Calculated properties

| Crystal | Method | Remark | Computed Tauc gap [eV] | Refractive index at 633 nm |
|---|---|---|---|---|
| amorphous Hf$_{0.52}$La$_{0.25}$Nb$_{0.23}$O$_{1.99}$ | r²SCAN with HSE06's shift | a learned potential made the glass | 4.55 | 2.113 |
| amorphous BSiAlO$_{x}$N$_{y}$ (B:Si:Al = 50:39:11, O:N = 66:34) | r²SCAN with HSE06's shift | a learned potential made the glass | 5.54 | 1.643 |
| amorphous Zr$_{0.6}$Bi$_{0.4}$O$_{1.8}$ | r²SCAN with HSE06's shift | a learned potential made the glass | 3.78 | 2.291 |
| amorphous Ti$_{0.5}$Ta$_{0.26}$Zr$_{0.24}$O$_{2.13}$ | r²SCAN with HSE06's shift | a learned potential made the glass | 4.22 | 2.290 |